First-principles data

r2SCAN run on intermetallic MgAg₂Zn(111) slab (#225), outermost layer Ag, subsurface Zn and, on the other side, outermost layer Mg, subsurface Ag finished: averaged surface energy E_surf = 1.11 J m⁻², tensile surface stress averaged over both faces and all in-plane directions = 1.3 N/m
r2SCAN run on MnAl10 (Fd-3m), (110) surface, ending in 5 Al over 2 Al and, on the other side, ending in MnAl5 over 5 Al finished: averaged surface energy E_surf = 1.07 J m⁻², tensile surface stress averaged over both faces and all in-plane directions = 1.5 N/m
r2SCAN+rVV10 run on Ag₂HgSnTe₃S(110) slab (#8), outermost layer half a layer of Hg, subsurface Te finished: averaged surface energy E_surf = 0.35 J m⁻², tensile surface stress averaged over both faces and all in-plane directions = 0.2 N/m
r2SCAN run on ScIn(PO4)2 (I-4m2), (110) surface, ending in 2 O over ScP and, on the other side, ending in 2 O over InP finished: averaged surface energy E_surf = 0.96 J m⁻², height of occupied surface states above the valence-band maximum (VBM) = 0.39 eV, energy separation of unfilled surface states below the conduction-band bottom = 0.77 eV, tensile surface stress averaged over both faces and all in-plane directions = 2.7 N/m